Calculated properties

Task: estimate the DD-PBE0 on HSE06 geometries result for Ta on Ti's site in rutile TiO2 (space group P42/mnm) (charge 0, spin 1/2, about C2v symmetry, nucleus: Ti with 6 O at 1.93 to 2.00 Å, 3.56 Å from the atom with the most spin, mean of 2 alike) (remark: hardly checked against measurements for such a metal; the defect's images may have set the spin's place; much of the isotropic part may be the PAW potential's error; the orbital term is left out, and may be large).
Answer: isotropic hyperfine parameter a for ⁴⁷Ti -2.17 MHz